Ni2Al3 (No. 164), S interstitial defect, kick-out configuration with S on the Ni site, in equilibrium with 1 bar H2S and 1 bar H2, provided no compound precipitates / r²SCAN+rVV10 on rescaled r²SCAN geometries (remark: not checked against measurements; the lowest interstitial has a host atom off its site, which may take a high barrier to reach; in the undisturbed crystal it would dissolve less, bind to vacancies more strongly and perhaps move faster) / log10 of the solubility in S atoms per host atom (100 °C) -19.8 / log10 of the solubility in S atoms per host atom (400 °C) -11.9 / log10 of the solubility in S atoms per host atom (800 °C) -8.1
ScAl (Pm-3m), interstitial S, under 1 bar each of H2S and H2, if no compound forms / PBEsol on rescaled r²SCAN geometries (remark: not checked against measurements; beyond the dilute limit, so only a formal value) / log10 of the solubility in S atoms per host atom (100 °C) 1.0 / log10 of the solubility in S atoms per host atom (400 °C) -0.6 / log10 of the solubility in S atoms per host atom (800 °C) -1.3
TiSi2 (No. 63), S interstitial defect, in equilibrium with H2S and H2 at 1 bar each, compound phases excluded / r2SCAN (remark: not checked against measurements) / log10 of the solubility in S atoms per host atom (100 °C) -71.5 / log10 of the solubility in S atoms per host atom (400 °C) -40.8 / log10 of the solubility in S atoms per host atom (800 °C) -26.5